DFT results

Pd(111) [Fm-3m] deposited on BaMg2Sb2(0001) [P-3m1] by r²SCAN+rVV10 -> minimum atom–atom distance between film and substrate 2.58 angstrom, interface dipole potential step ΔV 1.83 eV
CaGeN2(001) [I-42d] deposited on Si3Ge(110) [P-4m2] [diamond structure (100)] by r²SCAN+rVV10 -> minimum atom–atom distance between film and substrate 1.71 angstrom, interface dipole potential step ΔV -0.471 eV
ScSe(100) [Fm-3m] deposited on WO3(001) [P4/nmm] by r²SCAN+rVV10 -> minimum atom–atom distance between film and substrate 2.00 angstrom, interface dipole potential step ΔV -2.70 eV
MoTe2(001) [P21/m] deposited on Ca3BiN(110) [Pm-3m] by r²SCAN+rVV10 -> minimum atom–atom distance between film and substrate 3.02 angstrom, interface dipole potential step ΔV 2.42 eV
Pmmn RuB2(100) on Pnma BaSi2O5(100) by r²SCAN+rVV10 -> minimum atom–atom distance between film and substrate 2.31 angstrom, interface dipole potential step ΔV 2.04 eV
In(110) [I4/mmm] deposited on TeO2(101) [P41212] by r²SCAN+rVV10 -> minimum atom–atom distance between film and substrate 2.19 angstrom, interface dipole potential step ΔV -0.335 eV
Pm-3n Nb3Au(100) on Pnma Sr2Sn(100) by r²SCAN+rVV10 -> minimum atom–atom distance between film and substrate 2.76 angstrom, interface dipole potential step ΔV 2.79 eV
RbCl(110) [Fm-3m] deposited on SrGa4O7(001) [C2/c] by r²SCAN+rVV10 -> minimum atom–atom distance between film and substrate 2.28 angstrom
CuAu3(100) [Pm-3m] deposited on BeO(10-10) [P63mc] by r²SCAN+rVV10 -> minimum atom–atom distance between film and substrate 2.13 angstrom, interface dipole potential step ΔV 0.612 eV
TiTc(110) [Pm-3m] deposited on PdSe2(001) [Pbca] by r²SCAN+rVV10 -> minimum atom–atom distance between film and substrate 2.43 angstrom, interface dipole potential step ΔV -0.0110 eV
CuAl2(101) [I4/mcm] deposited on ZnCl2(100) [Pna21], lattice match 2 by r²SCAN+rVV10 -> minimum atom–atom distance between film and substrate 2.29 angstrom, interface dipole potential step ΔV -0.834 eV
Ta(110) [Im-3m] deposited on AlSb(100) [F-43m], lattice match 2 by r²SCAN+rVV10 -> minimum atom–atom distance between film and substrate 2.61 angstrom, interface dipole potential step ΔV 0.589 eV
P-3m1 BaMg2P2(0001) on Fd-3m Si(111), fit 2 by r²SCAN+rVV10 -> minimum atom–atom distance between film and substrate 2.38 angstrom
TiN(100) [Fm-3m] deposited on Rb2HgO2(001) [I4/mmm] by r²SCAN+rVV10 -> minimum atom–atom distance between film and substrate 1.70 angstrom, interface dipole potential step ΔV -0.272 eV
Cu(111) [Fm-3m] deposited on YBO3(100) [Cmcm] by r²SCAN+rVV10 -> minimum atom–atom distance between film and substrate 2.07 angstrom, interface dipole potential step ΔV 1.75 eV
P4/mbm V3B2(100) on P-4m2 HgCdTe2(001) [zincblende (100)] by r²SCAN+rVV10 -> minimum atom–atom distance between film and substrate 2.25 angstrom, interface dipole potential step ΔV -0.847 eV
NiAl(110) [Pm-3m] deposited on NiO(100) [Fm-3m] by r²SCAN+rVV10 -> minimum atom–atom distance between film and substrate 1.89 angstrom, interface dipole potential step ΔV 0.950 eV
Na(110) [Im-3m] deposited on CaZn2As2(0001) [P-3m1] by r²SCAN+rVV10 -> minimum atom–atom distance between film and substrate 2.90 angstrom, interface dipole potential step ΔV -0.931 eV
P21/m NbSe3(001) on Pm-3m BaSnO3(110) by r²SCAN+rVV10 -> minimum atom–atom distance between film and substrate 1.99 angstrom, interface dipole potential step ΔV 0.0614 eV
TiIr3(111) [Pm-3m] deposited on CdAs2(100) [I4122] by r²SCAN+rVV10 -> minimum atom–atom distance between film and substrate 2.36 angstrom, interface dipole potential step ΔV 1.54 eV
PtSn(10-11) [P63/mmc] deposited on Ba2ZnAs2(010) [Ibam] by r²SCAN+rVV10 -> minimum atom–atom distance between film and substrate 2.52 angstrom, interface dipole potential step ΔV 2.73 eV
SnSb2Te4(0001) [R-3m] deposited on B(10-11) [R-3m] by r²SCAN+rVV10 -> minimum atom–atom distance between film and substrate 2.25 angstrom, interface dipole potential step ΔV -0.631 eV
NdS(100) [Fm-3m] deposited on NaYS2(10-14) [R-3m] by r²SCAN+rVV10 -> minimum atom–atom distance between film and substrate 2.75 angstrom, interface dipole potential step ΔV -0.304 eV
NbN(100) [Fm-3m] deposited on BaZnOS(010) [Cmcm] by r²SCAN+rVV10 -> minimum atom–atom distance between film and substrate 2.69 angstrom, interface dipole potential step ΔV -0.111 eV